[PBEsol] manganese aluminum boride (Mn₃Al₂B₂) (Cmmm, No. 65), (100) face, 5.7 Å thick (remark: doubtful: the cells may differ in a second way, such as a distortion that only some of them made, so their differences needn't come from the stated change): WF = 4.1 eV
[r²SCAN] intermetallic Ni₄Al (Imma, No. 74): density of states within about 0.2 eV of the Fermi energy = 0.695 states/eV per atom, spin polarization P close to the Fermi level = -43.16 %, maximum local spin moment = 0.449 μB
[r²SCAN+rVV10+SOC] IrPd3As8 (R-3), Sb substituting for As (next to 1 As and 3 Pd), 1 in 16 (remark: doubtful: it includes the strain energy of another functional's geometry): substitutional energy = 0.2 eV
[r²SCAN] manganese zirconium germanide (Mn₂ZrGe₂), film, in (100) orientation,, ≈8-Å-thick layer with the outermost Mn substituted by Ti, indices in the ordered crystal's lattice basis (remark: doubtful): WF = 4.3 eV
[LDA] strontium tin germanide (SrSn₂Ge₂) (P3̄m1, No. 164) (remark: doubtful: it includes the strain energy of another functional's geometry): formation energy per atom = -0.3 eV atom⁻¹
[r²SCAN] intermetallic Ba₄Mg₃ (I4/mmm, No. 139): computed band-gap energy = 0.0 eV
[r²SCAN] Mg5Pd2Cu (Pbam), Al substituting for Mg (13-fold site), 1 in 20: a-axis length = 5.599 Å, cell parameter along the b axis = 10.86 Å, c lattice constant = 4.407 Å, avg. dopant–NN distance (13 neighbors) = 2.857 Å, relative change in mean atomic volume = -0.791 %
[MS-PBEl] nickel silicide (Ni₃Si₄) (C2/m, No. 12) (remark: doubtful: it includes the strain energy of another functional's geometry): formation energy per atom = -0.4 eV atom⁻¹
[r²SCAN+D3(BJ)+SOC] O1-NiO₂ (P3̄m1, No. 164), Cu atom occupying a Ni lattice site, 1 out of 9: net spin magnetic moment per cell = 1 μB, maximum local spin moment = 0.489 μB, maximum on-site orbital magnetic moment (absolute value) = 0.028 μB
[TASK] magnesium cadmium zinc selenide (Mg₃Cd₂ZnSe₆) (P3m1, No. 156), Bi atom occupying a Se lattice site (next to 1 Mg and 3 Zn), 1 out of 24 (remark: doubtful: the moment doesn't fit the electron count, so bands are partly filled on this k-mesh): net spin magnetic moment per cell = 0.786 μB, maximum local spin moment = 0.262 μB
[PBEsol] intermetallic YCu₄ (I4/mmm, No. 139), (001) face, 8.9 Å thick: surface energy σ = 1.3 J/m2
[r²SCAN] ZnIn2TiO6 (R3), neutral O vacancy (3-fold site), 40-atom cell, from the pure elements: formation enthalpy = 4.8 eV
[HSE06] Ba₂TaS₂Se₂ (I4/mmm, No. 139), (100) face, 11.9 Å thick: density of states within about 0.2 eV of the Fermi energy = 0.291 states/eV per atom
[r²SCAN] Cs₄Ag₂PBi (Amm2, No. 38), neutral Ag-on-Bi antisite defect, supercell of 32 atoms: computed largest energy gap near the Fermi level = 0.535 eV, computed energy gap between occupied and unoccupied states = 0.535 eV
[BEEF-vdW] Ag2WSe4, V substituting for W in a sheet, 1 in 4 (remark: doubtful): net spin magnetic moment per cell = 0.500 μB, maximum local spin moment = 0.058 μB
[r²SCAN] SnPo (F4̄3m, No. 216), (110) face, 7.6 Å thick: electron affinity χ = 4.0 eV
[r²SCAN+D3(BJ)] Sn3O4 (P21/c): harmonic mean of the directional hole effective masses = 2.469 m0
[r²SCAN] tantalum niobium tungsten carbide (TaNb₂WC₄) (R3m, No. 160), (112̄0) face, 4.7 Å thick: average distance from each atom to its closest neighbor = 2.132 Å, extent of the slab's atomic coordinates along the surface normal = 3.200 Å, separation of the closest pair of atoms = 2.062 Å
[WC] AuCuSi (F-43m) (remark: doubtful): density of states within about 0.4 eV of the Fermi energy = 0.390 states/eV per atom
[rev-vdW-DF2] Zr₂Ti₂SeS₇ (Cm, No. 8): V/N = 21 A^3/atom
[r²SCAN] LiCdPSe4 (I-4), (100) surface, 15.4 Å film: computed band-gap energy = 2.2 eV
[MS-B86bl] zirconium nitride (Zr₄N) (Cmce, No. 64), (110) face, 5.6 Å thick: computed band-gap energy = 0.0 eV
[HSE06+D3(BJ)] NbCl₃Br (C2/m, No. 12): computed largest energy gap near the Fermi level = 2.002 eV, computed energy gap between occupied and unoccupied states = 2.002 eV
[HSE06] Cu₂CdSiS₂Se₂ (C2, No. 5), Tl atom occupying a Cd lattice site, 1 out of 4: computed energy gap between occupied and unoccupied states = 0.000 eV